MS-B86bl predicts that Ni4B (R-3m) has a magnetic moment of 0.19 μB/atom.